Computed values

TiRuO4 (space group P2_1/c), +1.12% shear strain between [001] and [010]
functional: DFT-PBEsol
average nearest-neighbor distance: 1.963 Å
minimum first-shell coordination distance d_min of Ti: 1.962 Å
longest Ti bond length in the first coordination shell: 2.043 Å

hydrogen (space group I4/mmm), +2.4% uniaxial strain along [001]
functional: rev-vdW-DF2
remark: doubtful
average nearest-neighbor distance: 0.751 Å

Sr2TiCrO6 (space group P4/mmm), -2.25% biaxial strain in the (001) plane, other dimensions held
functional: DFT-PBE
average nearest-neighbor distance: 2.063 Å
minimum first-shell coordination distance d_min of Cr: 1.901 Å
longest Cr bond length in the first coordination shell: 1.924 Å

Mo3AlC2 MAX phase, on the lattice of Ta3AlC2
functional: DFT-PBEsol
average nearest-neighbor distance: 2.260 Å
Mo-site bond distance averaged over the first neighbor shell: 2.158 Å

La2ScInO6 (space group P21/c), +2.25% shear strain between [010] and [001]
functional: DFT-PBE
average nearest-neighbor distance: 2.190 Å
minimum first-shell coordination distance d_min of La: 2.379 Å
longest La bond length in the first coordination shell: 3.047 Å

KI (space group Fm-3m), -1.5% uniaxial strain along [110], other dimensions held
functional: DFT-PBEsol
average nearest-neighbor distance: 3.481 Å
minimum first-shell coordination distance d_min of K: 3.481 Å
longest K bond length in the first coordination shell: 3.507 Å

HfZrSe6, 2D sheet, +1% biaxial strain in its plane
functional: DFT-PBEsol
average nearest-neighbor distance: 2.550 Å
distance between the outermost atomic planes: 6.092 Å
minimum first-shell coordination distance d_min of Zr: 2.728 Å
longest Zr bond length in the first coordination shell: 2.863 Å

Zr4Si3Ge (space group P2/m), on the lattice of Ti4Si3Ge
functional: DFT-PBEsol
average nearest-neighbor distance: 2.603 Å
avg. NN distance at the Zr site (12 neighbors): 2.755 Å

FeNi3 (space group Cmmm), on the lattice of PdNi3
functional: DFT-PBEsol
average nearest-neighbor distance: 2.532 Å
avg. NN distance at the Fe site (12 neighbors): 2.539 Å

anti-CdCl2-type cesium oxide, +2% biaxial strain in the (0001) plane, other dimensions held
functional: DFT-PBEsol
average nearest-neighbor distance: 2.845 Å
minimum first-shell coordination distance d_min of O: 2.845 Å
longest O bond length in the first coordination shell: 2.845 Å

TiWCo2 (space group P4/mmm), on the lattice of TiWRu2
functional: DFT-PBEsol
average nearest-neighbor distance: 2.616 Å
avg. NN distance at the Co site (13 neighbors): 2.776 Å

MgCdSe2 (space group R3m), on the lattice of MgZnSe2
functional: DFT-PBE
average nearest-neighbor distance: 2.519 Å
avg. NN distance at the Cd site (4 neighbors): 2.577 Å

Sn2GeSe3 (space group P-3m1), -2.25% biaxial strain in the (0001) plane, other dimensions held
functional: DFT-PBE
average nearest-neighbor distance: 2.899 Å
minimum first-shell coordination distance d_min of Ge: 2.829 Å
longest Ge bond length in the first coordination shell: 2.829 Å

TiVO4 (space group P-42_1m), -3% uniaxial strain along [001], other dimensions held
functional: DFT-PBEsol
average nearest-neighbor distance: 1.878 Å
minimum first-shell coordination distance d_min of V: 1.861 Å
longest V bond length in the first coordination shell: 1.921 Å

BeZnSnGeP4 (space group I-4), +1.5% shear strain between [001] and [110]
functional: DFT-PBEsol
average nearest-neighbor distance: 2.249 Å
minimum first-shell coordination distance d_min of Be: 2.155 Å
longest Be bond length in the first coordination shell: 2.174 Å

cesium dihydrogen phosphate (space group P2_1/m), +1.5% biaxial strain in the (001) plane, other dimensions held
functional: DFT-PBE
average nearest-neighbor distance: 1.489 Å
minimum first-shell coordination distance d_min of O: 1.015 Å
longest O bond length in the first coordination shell: 1.602 Å

L10 TiGa, +2.4% biaxial strain in the (001) plane, other dimensions held
functional: DFT-PBEsol
average nearest-neighbor distance: 2.805 Å
minimum first-shell coordination distance d_min of Ga: 2.805 Å
longest Ga bond length in the first coordination shell: 2.843 Å

Hf3Nb2CN4 (space group R-3m), +5.4% shear strain between [1-100] and [0001]
functional: DFT-PBEsol
average nearest-neighbor distance: 2.173 Å
minimum first-shell coordination distance d_min of N: 2.170 Å
longest N bond length in the first coordination shell: 2.321 Å

TaSe2 (space group R-3m), on the lattice of TaS2
functional: PBE+D3(BJ)
average nearest-neighbor distance: 2.560 Å
avg. NN distance at the Se site (3 neighbors): 2.560 Å

CrVP2 (space group P-3m1), on the lattice of CrVAs2
functional: DFT-PBEsol
average nearest-neighbor distance: 2.480 Å
avg. NN distance at the P site (6 neighbors): 2.489 Å

naumannite (silver selenide), +1.5% biaxial strain in the (001) plane, other dimensions held
functional: DFT-r2SCAN
average nearest-neighbor distance: 2.680 Å
minimum first-shell coordination distance d_min of Ag: 2.673 Å
longest Ag bond length in the first coordination shell: 3.574 Å

NiIBr, 2D sheet, +1% biaxial strain in its plane
functional: DFT-PBEsol
average nearest-neighbor distance: 2.590 Å
distance between the outermost atomic planes: 2.829 Å
minimum first-shell coordination distance d_min of I: 2.652 Å
longest I bond length in the first coordination shell: 2.652 Å

PbCdSeTe (space group R3m), -1.5% biaxial strain in the (0001) plane, other dimensions held
functional: DFT-PBE
average nearest-neighbor distance: 2.968 Å
minimum first-shell coordination distance d_min of Se: 2.878 Å
longest Se bond length in the first coordination shell: 3.090 Å

Ta2Se3S, 2D sheet
functional: DFT-PBEsol
average nearest-neighbor distance: 2.531 Å
distance between the outermost atomic planes: 3.352 Å
cell parameter a: 6.821 Å
avg. NN distance at the Ta site (6 neighbors): 2.553 Å